Computed values

When the (0 0 1) surface of K (potassium metal) (#229) (10.4 Å thin film) is calculated with r2SCAN+rVV10 (remark: doubtful: the k-mesh, or the interpolation on it, may be too coarse), the DOS within ~0.2 eV of E_F is 1.029 states/eV per atom. When NbTi2Zr2N5 (#71) is calculated with GGA-PBE, the DOS within ~0.2 eV of E_F is 0.402 states/eV per atom. When RuAsN(1 0 0) (#31) (7.1 Å thin film) is calculated with r²SCAN, the DOS within ~0.2 eV of E_F is 0.481 states/eV per atom. We ran GGA-PBEsol on the (100) surface of Ag2CuSn (Pmn21) (6.9 Å film) and found that its DOS within ~0.2 eV of E_F is 0.336 states/eV per atom. We ran revPBE on the (101) surface of LaCo2Ge2 (I4/mmm) (3.8 Å film) and found that its DOS within ~0.2 eV of E_F is 0.511 states/eV per atom. We ran LDA+U on the (0 0 1) surface of MoO2 (molybdenum(IV) oxide) (#227) (6.1 Å thin film) and found that its DOS within ~0.2 eV of E_F is 0.353 states/eV per atom. When GeSi5C2 (#160) is calculated with PBE+D3(BJ), the DOS within ~0.2 eV of E_F is 0.229 states/eV per atom. We ran GGA-PBEsol on AlNiCo2(1 0 0) (#139) (3.5 Å thin film) and found that its DOS within ~0.2 eV of E_F is 1.044 states/eV per atom, its spin polarisation of the electronic states near the Fermi level is -55.43 % and its largest local spin magnetic moment μ_spin is 1.466 μB. When Co4Ru3(1 0 0) (#12) (8.2 Å thin film) is calculated with r²SCAN, the DOS within ~0.2 eV of E_F is 1.566 states/eV per atom. When Os (P63/mmc) is calculated with r²SCAN, the DOS within ~0.2 eV of E_F is 0.572 states/eV per atom and the mean Fermi speed is 8.226 10⁵ m/s. When beta-molybdenum diboride is calculated with GGA-PBE, the DOS within ~0.2 eV of E_F is 0.321 states/eV per atom. When Ag2Li (#164) is calculated with r²SCAN, the DOS within ~0.2 eV of E_F is 0.273 states/eV per atom and the mean Fermi speed is 11.53 10⁵ m/s. We ran DFT-LDA on tetragonal iron monotelluride and found that its DOS within ~0.2 eV of E_F is 0.669 states/eV per atom, its mean Fermi speed is 3.264 10⁵ m/s, its spin polarisation of the electronic states near the Fermi level is 28.80 % and its largest local spin magnetic moment μ_spin is 2.354 μB. Experiment gives it an ordered moment of 2 μB (for Fe, approximate, slightly off-stoichiometric). When Al2GaScP4(1 1 0) (#123) (5.2 Å thin film) is calculated with DFT-LDA, the DOS within ~0.2 eV of E_F is 0.305 states/eV per atom. When Ni2Co3Ru(11-20) (#156) (7.6 Å thin film) is calculated with vdW-DF2, the DOS within ~0.2 eV of E_F is 1.391 states/eV per atom, the spin polarisation of the electronic states near the Fermi level is -48.66 % and the largest local spin magnetic moment μ_spin is 1.900 μB. When a (111) film of Au3Li (thickness of about 9 Å, with substitution of the outermost Au by Pd) is calculated with vdW-DF-C09, the DOS within ~0.2 eV of E_F is 0.345 states/eV per atom. We ran PW91 on the (10-10) surface of Ru (ruthenium metal) (7.0 Å thin film) and found that its DOS within ~0.2 eV of E_F is 1.394 states/eV per atom. We ran GGA-PBEsol on Cu2LaGe2 (#139) and found that its DOS within ~0.2 eV of E_F is 0.280 states/eV per atom. We ran GGA-PBE on rocksalt hafnium mononitride(0 0 1) (9.1 Å thin film) and found that its DOS within ~0.2 eV of E_F is 0.483 states/eV per atom. When CuNiCo (#44) is calculated with GGA-PBEsol, the DOS within ~0.2 eV of E_F is 1.241 states/eV per atom, the mean Fermi speed is 2.247 10⁵ m/s, the spin polarisation of the electronic states near the Fermi level is -73.85 % and the largest local spin magnetic moment μ_spin is 1.689 μB. When a sheet of VSSe (#186) (1-layer) is calculated with MS2 (remark: doubtful), the DOS within ~0.2 eV of E_F is 0.809 states/eV per atom. When a sheet of ZrSeTe (#156) (2L) is calculated with PW91, the DOS within ~0.2 eV of E_F is 0.254 states/eV per atom. When a (010) film of WTa (approximately 9 Å thick, {110} in cubic notation) is calculated with rSCAN, the DOS within ~0.2 eV of E_F is 0.768 states/eV per atom. We ran SCC-DFTB (tight binding) on 2H-elemental silver(0001) (12.0 Å thin film) and found that its DOS within ~0.2 eV of E_F is 0.361 states/eV per atom.